CCSD(T)//PBE0-D3(BJ) run on gas-phase reaction Se(OtBu)2 + H2O → Se(OH)(OtBu) + tBuOH (remark: not checked against measurements; the barrier from the reactants' complex may be much higher) finished: activation enthalpy at 298 K (one step, from separated reactants) = 138.9 kJ/mol
optB86b-vdW run on MoSe2-WSe2-MoSe2 sandwich structure with AbA-CaC-AcA stacking order from bottom to top, sites labeled bottom to top, uppercase for anions and lowercase for cations, strained to the same lattice parameter (remark: not checked against measurements) finished: valence band maximum relative to the vacuum above = -5.160 eV, conduction band minimum relative to the vacuum above = -4.098 eV
LAK on r2SCAN geometries run on amorphous In-Ga-Zn oxide (In:Ga:Zn = 2:1:3), O atom (bonded to 2 In, 1 Ga and 1 Zn; 3.10 Å from the defect) at an O vacancy holding one H (charge +1; as H on metal; the missing O was bonded to 2 In, 1 Ga and 1 Zn; nearest metals In at 2.1 Å, In at 2.3 Å, Ga at 2.3 Å, Zn at 3.0 Å and Zn at 3.4 Å) (remark: such values missed their lab check; a learned potential made the glass) finished: quadrupole coupling C_Q of ¹⁷O = -1.50 MHz
PBEsol run on perovskite CaTiO3 with 1 Mg substituting for Ti and 1 O vacancy per 8 formula units, lowest-energy configuration found, zero stress, space group P1, pseudocubic axes with a ≤ b ≤ c (remark: not checked against measurements) finished: lattice constant a = 3.804 Å, lattice constant b = 3.818 Å, lattice constant c = 3.821 Å, volume per formula unit = 55.48 Å³, mean bond angle at the anions that join octahedra = 153.5 degrees, largest deviation of a cell angle from 90° = 1.1 degrees
ωB97M-V/SMD//B3LYP-D4 run on the aqueous cleavage of the Si-O bond of Si(OH)3-OGe(OH)3 (a cluster model of SiGe's oxide) by HF2⁻, 3 further explicit waters, etchant at 1 mol/L, associative path (remark: this method missed its lab check) finished: Gibbs energy of the product complex relative to the separated reactants (25 °C) = -5.3 kJ/mol
HSE06 run on substitutional F on the O site in amorphous In-Ga-O (In:Ga = 1:2), 3-fold O site, pre-defect bonds to Ga of 1.88/1.91/1.95 Å (remark: a learned potential made the glass; not checked against measurements; one site in one model) finished: reaction energy of filling the O vacancy (negative if favourable) (from ½F2, charge 0 when empty and +1 when filled, Fermi level at the conduction band minimum) = -4.64 eV, reaction energy of filling the O vacancy (negative if favourable) (from ½F2, charge +2 when empty and +1 when filled, Fermi level at the conduction band minimum) = -4.77 eV
r2SCAN run on amorphous Ga2O3, O atom (bonded to 3 Ga; 3.61 Å from the defect) at interstitial H (charge -1; as a hydroxyl; nearest metals Ga at 2.4 Å, Ga at 2.5 Å, Ga at 2.5 Å, Ga at 2.6 Å and Ga at 2.9 Å) (remark: not checked against measurements; a learned potential made the glass; metals trap two of the electrons, and in HSE06 such forms are almost never as stable as charge +1; without the cell's charged background, about 0.2 eV higher per unit of positive charge; with the core hole its sign may differ) finished: initial-state O 1s binding-energy shift (relative to its element's mean in the defect-free film) = 0.20 eV, initial-state O 1s binding-energy shift (relative to the same atom without the defect) = -0.02 eV
ωB97X-D3(BJ) run on gaseous CH2FCH2F⁺, doublet, cation of: 1,2-difluoroethane finished: C-F bond length = 1.292 Å, C-H bond length = 1.093 Å, C-C distance = 1.914 Å
scalar-relativistic MP2 run on fluorine–potassium neutral-atom pair in isolation, lowest electronic state found, relative to the separated-atom limit (remark: not checked against measurements) finished: interaction energy (0.9 Å apart) = 50.42 eV, interaction energy (1 Å apart) = 31.61 eV, interaction energy (1.1 Å apart) = 20.44 eV, interaction energy (1.2 Å apart) = 13.04 eV, interaction energy (1.3 Å apart) = 7.566 eV, interaction energy (1.4 Å apart) = 3.399 eV
B2GP-PLYP-D3(BJ)//ωB97X-D3(BJ) run on gaseous RhBr(CO)⁺, doublet, cation of: bromo(carbonyl)rhodium finished: electronic energy of the quartet relative to the doublet = 0.34 eV
r2SCAN run on amorphous In-Ga-Zn oxide (In:Ga:Zn = 2:2:1), O atom (bonded to 3 Ga and 1 Zn; to 2 Ga and 1 Zn without the defect; 3.12 Å from the defect) at interstitial H (charge -1; as a hydroxyl; nearest metals Ga at 2.3 Å, Ga at 2.8 Å, In at 2.9 Å, Zn at 2.9 Å and In at 3.3 Å) (remark: such values missed their lab check; a learned potential made the glass; metals trap two of the electrons, and in HSE06 such forms are almost never as stable as charge +1; includes a lasting rearrangement of the glass) finished: quadrupole coupling C_Q of ¹⁷O = 3.81 MHz, field-gradient asymmetry η = 0.27
RPBE run on 3.4 Cl atoms/nm² at the interface between CsCl-type NiAl(110) and CsCl-type NiAl(110), stacking from bottom to top, close-packed rows parallel (remark: the same calculation in r2SCAN missed its lab check; an idealized interface; a lower structure may exist) finished: work of separation (at the weakest cut) = 1.39 J/m²
r2SCAN+rVV10//rev-vdW-DF2 run on CCN on tetragonal WSi2(112) with Si termination (remark: the same calculation in rev-vdW-DF2 missed its lab check) finished: formation energy (against CH4(g), NH3(g) and H2(g)) = 3.91 eV
PBEsol run on Σ11 [1-10] (995)_1/(-3 -3 13)_2 asymmetric tilt boundary in an fcc Ir bicrystal (remark: not checked against measurements) finished: work of separation = 5.04 J/m²
ωB97X-D3(BJ) run on gaseous Mo(MeCp)(NO)⁺, doublet, cation of: (methylcyclopentadienyl)(nitrosyl)molybdenum finished: zero-point energy = 3.307 eV
r2SCAN+rVV10 run on a free-standing (100) film of 6 cation layers cut from antipolar orthorhombic (Pbca) HfO2, indexed on a 10.0 × 5.2 × 5.0 Å cell, with 1 H2O taken up on each face per 26 Å² cell (remark: this method missed its lab check) finished: surface energy (mean of both faces, relative to the crystal and free H2O at 0 K) = 1.07 J/m2, energy change from the bare film (per H2O taken up, negative if favorable) = -2.132 eV
PBEsol run on bare ruthenium (0001) substrate, band of the Ru-C stretch of CH bonded to two C and Ru (mixed with the Ru-N stretch of NH bonded to C and Ru; the lower in wavenumber of 2 such; one mode per cell) at the reacting site after the step aniline → NHPh* + H* (aniline dissociates at a bond to H), 1.0 nm² surface cell (remark: not checked against measurements; the product may have lower forms) finished: infrared intensity (per cell, field normal to the surface) = 3.5 km/mol
r2SCAN run on P on the Si site at the coincidence interface between tetragonal MoSi2(110) and Ti-terminated TiN(111), most stable solute position, Γ = 1/0.71 atoms/nm², 4:9 interface supercell, twisted by 0.1°, TiN lattice strained 0.9% and 0.6% (remark: an idealized interface, with no sites tried inside the TiN) finished: shortest P-Ti distance from the solute = 2.39 Å, shortest P-Mo distance from the solute = 2.44 Å, shortest P-Si distance from the solute = 2.51 Å, Bader charge of the P solute = -0.98 e, Hirshfeld magnetic moment of the P solute = 0.00 μB, Voronoi volume of the P solute = 13.0 Å³
r2SCAN + T-matrix run on B1 magnesium oxide, substitutional S on the O site (SO), charge-neutral (remark: not checked against measurements) finished: resonant phonon-scattering frequency = 6.9 THz
DD-RSH-CAM run on c-silicon, C at an interstitial site (C_i) finished: distance from the C atom to its nearest neighbour, Si (charge +1) = 1.77 Å, distance from the C atom to its nearest neighbour, Si (charge 0) = 1.74 Å, distance from the C atom to its nearest neighbour, Si (charge -1) = 1.77 Å
RPBE on rescaled rev-vdW-DF2 geometries run on subsurface C interstitial in NiSi(111) (Ni/Si termination), axes b < a < c, 1.3 C atoms/nm², most stable site 2.15 to 4.3 Å deep (remark: the same calculation in rev-vdW-DF2 missed its lab check on pure metals) finished: absorption energy (C taken from gaseous CH4 minus 2 H2, negative if exothermic) = 3.67 eV, energy relative to C on the surface = 1.45 eV
DD-r2SCAN run on 4H-silicon carbide, interstitial Si (Si_i), net spin moment: 0 μB for charge +4, 1 μB for charge +3, metastable defect configuration for charge +3 (remark: one charge is never the lowest (negative U); an unsure charge correction; such values missed their lab check) finished: relaxation energy (charge +4, from the geometry of charge +3) = 0.41 eV, Huang Rhys factor (charge +4, from the geometry of charge +3) = 5.3, effective phonon energy (charge +4, along the +4/+3 configuration coordinate) = 71 meV, relaxation energy (charge +3, from the geometry of charge +4) = 0.29 eV, Huang Rhys factor (charge +3, from the geometry of charge +4) = 4.1, effective phonon energy (charge +3, along the +4/+3 configuration coordinate) = 59 meV
r2SCAN+rVV10 run on polar orthorhombic (space group No. 29) ZrO2 co-substituted with Y (6.25% of cation sites) and Si (3.12% of cation sites) plus compensating O-site vacancies (1.56% of O sites), no applied stress, one quasirandom Zr29Y2SiO63 supercell, single-domain homogeneous reversal by way of the T phase (P4_2/nmc) finished: mean travel of the anions relative to the cations = 0.451 Å, effective charge of an anion over its travel = -1.99 e
ωB97M-V without VV10//ωB97X-D3(BJ) run on gaseous GaMe(NMe2), name: (dimethylamido)(methyl)gallium finished: dipole moment = 0.41 D
LAK on r2SCAN geometries run on amorphous InGaZnO4, In atom (bonded to 6 O; 4.00 Å from the defect) at interstitial H (charge -1; as H on metal; nearest metals In at 1.7 Å, Ga at 1.9 Å, Ga at 2.9 Å, In at 3.4 Å and In at 3.5 Å) (remark: such values missed their lab check, which had only other elements; a learned potential made the glass; usually not the lowest form at this charge) finished: quadrupole coupling C_Q of ¹¹⁵In = -168 MHz
rev-vdW-DF2 run on C in place of one Co atom 1.9 Å below the Co/Si-terminated CoSi2(110) surface (remark: this method missed its lab check on pure metals) finished: substitution energy (C taken from gaseous CH4 minus 2 H2, Co returned to ferromagnetic solid Co) = 3.76 eV, segregation energy (from the like site 3.8 Å deep, negative if this site is favored) = -0.39 eV
ωB97M(2)//PBE0-D3(BJ) run on the gas-phase reaction Ta(N(CH3)2)5 → TaH(N(CH3)2)4 + CH3NCH2 (remark: not checked against measurements) finished: reaction enthalpy at 298 K = 161.5 kJ/mol
PBE0-D3(BJ)//ωB97X-D3(BJ) run on the gas-phase dissociative electron attachment e⁻ + SiH2(NH2)2 → SiH2(NH2) + NH2⁻ (remark: not checked against measurements) finished: thermochemical threshold energy at 0 K = 3.82 eV
r2SCAN run on Cu (copper) (Fm-3m), pair of substitutional tantalum (replacing copper) and interstitial hydrogen atoms, supercell with 108 lattice sites finished: Ta-H distance (in the most stable configuration found) = 1.98 Å
r2SCAN-D4//ωB97X-D3(BJ) run on gas-phase ion-pair formation e⁻ + GaMe3(CO) → GaMe2(CO)⁺ + CH3⁻ + e⁻ (remark: not checked against measurements) finished: thermochemical threshold energy at 0 K = 8.85 eV
r2SCAN-D4//ωB97X-D3(BJ) run on the gas-phase dissociative ionization e⁻ + ZnMe(NEtMe) → Zn(NEtMe) + CH3⁺ + 2 e⁻ (remark: not checked against measurements) finished: thermochemical threshold energy at 0 K = 13.20 eV
r2SCAN on r2SCAN+rVV10 geometries run on gaseous tris(cyclopentadienyl)yttrium (YCp3), C atom (bonded to H, 2 C and Y; one of 15 alike), isolated gas-phase molecule finished: Bader charge of C (ground state) = -0.13 e, Bader charge of C (with the core hole, counting its charge) = -1.28 e, range of the initial-state C 1s shifts over the like atoms (highest less lowest) = 0.10 eV